When orthorhombic RbMnScTe3 (rubidium manganese scandium telluride) [Cmcm] is calculated with r2SCAN with spin–orbit coupling, the orbital moments (spins along b, Mn) is 0.042 μB and the orbital moments (spins along a, Mn) is 0.041 μB.